1. TiNbMo4Ru2(11-20) in R-3m, no. 166, film 11.0 angstroms in thickness: r2SCAN+D3(BJ)-ATM WF 4.5 eV
2. ordered Mg0.2Cd0.6Hg0.2Te in Cm, no. 8: rMS-RPBEl average electron effective mass 0.08 m_0
3. ordered AlP0.8Sb0.2(010) in Cm, no. 8, film 5.9 angstroms in thickness: EV93 computed band gap 0.5 eV
4. CoPd3Ni3(110) in Imm2, no. 44, film 10.6 angstroms in thickness: PBEsol avg. NN distance rNN 2.471 angstrom, height difference between the highest and lowest nuclei in the film 8.663 angstrom, min. internuclear distance 2.344 angstrom
5. FePt2Ni in C2/m, no. 12: r2SCAN net magnetic moment μ 1.3 μ_B/atom
6. Pt2Te(0001) in P6_3/mmc, no. 194, film 13.0 angstroms in thickness: r2SCAN+SOC specific surface energy 2.0 J m-2
7. Ti5Pd in Cmmm, no. 65, titanium-site tungsten (WTi) (site 2 of 3), site fraction 1/20: HSE06 substitution energy 0.1 eV
8. AuZn2Ga, (110) slab, approximately 7 Å thick: HSE06 (remark: doubtful) WF 4.4 eV
9. Sc2RuSn in P4/mmm, (110) surface, 4.5 Å film: vdW-DF-cx density of electronic states g(E) within roughly 0.2 eV on either side of the Fermi level 0.740 states/eV per atom
10. HfRhCoGa in F-43m, no. 216: PBEsol minimum optical phonon frequency ω_min at the Γ point (imaginary modes negative) 177.6 cm-1
11. LaRh4Sn6(001) in I-42m, no. 121, film 4.8 angstroms in thickness: BLYP WF 3.9 eV
12. VNiGa(11-20) in P-6m2, no. 187, film 6.1 angstroms in thickness: r2SCAN WF 4.8 eV
13. YNiIn2(001) in Cmcm, no. 63, film 10.9 angstroms in thickness: HSE06 WF 4.1 eV
14. LaAuS2 in C2/m, no. 12: HSE06 average electron effective mass 0.44 m_0
15. Rb2TiF5 in Immm: HSE06 (remark: doubtful: it includes the strain energy of another functional's geometry) E_form -3.3 eV per atom
16. CaAu2SiSe4 in I222: SOGGA volume per atom 24 Å³ per atom
17. α-K3NiO2: M05-2X computed widest gap in the density of states around EF 5.324 eV, computed energy gap between occupied and unoccupied states 5.324 eV, max. atomic spin moment ms 1.035 μ_B
18. Sc2Zr2Fe2Si3Ge in Cm: r2SCAN average distance from Ge to its 3 nearest neighbors 2.316 angstrom, average distance from Si to its 3 nearest neighbors 2.425 angstrom
19. Sc4HfAl2(0001) in R-3m, no. 166, film 7.3 angstroms in thickness: r2SCAN specific surface energy 1.3 J m-2
20. CuBiS2(100) in Fdd2, no. 43, film 7.6 angstroms in thickness: PBEsol avg. NN distance rNN 2.320 angstrom, height difference between the highest and lowest nuclei in the film 6.022 angstrom, min. internuclear distance 2.183 angstrom
21. ordered Ta0.25Nb0.75Ru3 in Im-3m, no. 229: r2SCAN E_form -0.2 eV per atom
22. L12-ordered Au3Cu, gold-site lead (PbAu), site fraction 1/24: r2SCAN density of electronic states g(E) within roughly 0.4 eV on either side of the Fermi level 0.298 states/eV per atom
23. Rh4CuAl3 in R-3m, no. 166, neutral aluminum-site vacancy (VAl) (8-fold site), 32-atom simulation cell: OFR2 density of electronic states g(E) within roughly 0.4 eV on either side of the Fermi level 0.496 states/eV per atom
24. Ti2Hf2MoC5 in R-3m, no. 166, hafnium-site zirconium (ZrHf), site fraction 1/8: HSE06 (remark: doubtful: it includes the strain energy of another functional's geometry) substitution energy 0.1 eV